HSE06-D3(BJ)//r2SCAN+rVV10 run on GaN(10-10), with one OH on each top Ga and one H on each top N, etch step *Ga + *NH + HF(g) + H2O(g) → *Ga-F + *NH-H + H2O(g) (HF splitting its H-F bond over Ga and NH, with H2O as the proton's relay), 0.99 nm² cell (remark: not checked against measurements; other bonds change too) finished: energy of the separated products relative to the separated reactants = -0.79 eV, reaction energy before product desorption (relative to isolated reactants) = -1.45 eV, E_des of the gaseous product = 0.66 eV
r2SCAN+rVV10 run on lone niobium atom on a free-standing one-layer 1T-TiS2 membrane with two S vacancies, one in each face and as near each other as possible, where it lands (remark: this method missed its lab check) finished: out-of-plane distance from the center plane of the sheet = 1.99 Å
r2SCAN+rVV10 with HSE06 band edges run on rhombohedral Bi2Se3 (R-3m), Mn on Bi's site, with the pure elements as reservoirs (remark: not checked against measurements) finished: midgap formation energy = -0.55 eV, q minimizing the formation energy E_f(q) at EF = Eg/2 above the VBM = -1 e
B3LYP-D4/C-PCM run on wet-etch step in which aqueous H3O⁺ breaks the Si-F bond of Si(SiH3)3-F (a model cluster for silicon previously etched with a halogen) by acid hydrolysis, 6 further explicit waters, etchant at 1 mol/L, direct path with no adduct (remark: this method missed its lab check; probably too high, as the hydronium must stay beside the bond) finished: increase in Gibbs energy at 25 °C across the pair of points setting the barrier in ωB97M-V = 72.6 kJ/mol
LAK on r2SCAN geometries run on a-InGaZnO (In:Ga:Zn = 5:1:6), In atom (bonded to 3 O; to 4 O without the defect; 1.88 Å from the defect) at an O vacancy holding one H (charge -1; as H on metal; the missing O was bonded to 2 In and 2 Zn; nearest metals Zn at 1.8 Å, In at 1.9 Å, In at 1.9 Å, Zn at 2.5 Å and Zn at 3.1 Å) (remark: such values missed their lab check, which had only other elements; a learned potential made the glass; the structure isn't a minimum in HSE06; metals trap two of the electrons, and in HSE06 such forms are almost never as stable as charge +1; the sign means little, as η is near 1) finished: ¹¹⁵In quadrupolar coupling constant C_Q = -70 MHz
PBEsol on HSE06 geometries run on diamond cubic Si (Fd-3m), Se on Si's site next to interstitial O, charge +1, spin 1/2, about Cs symmetry, nucleus: Si with 1 O at 1.60 Å, 2 Si at 2.32 Å and 1 Se at 2.44 Å, 4.09 Å from the atom with the most spin (remark: probably depends on the cell's size) finished: atomic spin population (Voronoi partitioning) = 0.057 electrons
LAK on r2SCAN geometries run on non-crystalline Ga-Zn oxide of metal composition Ga:Zn = 1:2, Zn atom (bonded to 5 O at 1.94 to 2.23 Å), defect-free, quenched sample 4 (remark: such values missed their lab check; a learned potential made the glass) finished: ⁶⁷Zn NMR quadrupolar coupling parameter C_Q = 28.8 MHz
hybrid DFT (HSE06) run on zinc-blende GaAs (F-43m), W on Ga's site, neutral, 1 unpaired electron (remark: from a small supercell, whose images affect the defect strongly; the force constants are rough) finished: W–As stretching force constant for the 4 nearest As neighbors = 10.5 eV/Å²
r2SCAN on HSE06 geometries run on diamond (C), Nb(C) defect, charge -1, spin 1, about Td symmetry, nucleus: C with 4 C at 1.52 to 1.54 Å, 5.07 Å from the atom with the most spin, mean of 12 alike (remark: in a test radical the isotropic part was over 25% off the all-electron value) finished: ¹³C Fermi contact term a = 1.74 MHz, ¹³C anisotropic hyperfine parameter b (A∥ = a + 2b) = 0.09 MHz
r2SCAN+rVV10 run on amorphous SiOₓ with x = 1.75 (modelled as Si40O70), reaction Si-O + HBr → Si-Br + H-O of one molecule with one Si-O bond, at one 1.63 Å bond picked as typical, with the attacked Si bonded to 4 O, and the leaving O to 2 Si at an angle of 137° to the bond, before the molecule comes (remark: the glass is a bond-switching model) finished: Bader effective charge of the Si being attacked = 3.26 e, atoms-in-molecules (AIM) net charge of the leaving oxygen = -1.63 e
transition-state theory on RPBE with r2SCAN+rVV10's prefactor run on a single Co adatom on Al(111) with Ta in a quarter of its top layer (remark: not checked against measurements; the adatom is metastable, as it's lower once it enters or rearranges the surface; functionals disagree on its spin; the added element's arrangement is assumed) finished: adatom hop rate per path along the easy diffusion direction at 25 °C = 200 s⁻¹, adatom hop rate per path along the easy diffusion direction at 100 °C = 20000 s⁻¹, adatom hop rate per path along the easy diffusion direction at 250 °C = 3.7e+06 s⁻¹, adatom hop rate per path along the easy diffusion direction at 400 °C = 6.8e+07 s⁻¹
r2SCAN+rVV10 run on single Co atom adsorbed on the Ir(111) surface at a biaxial tensile strain of 1.5% (remark: not checked against measurements) finished: minimum activation energy for surface diffusion by hopping = 0.228 eV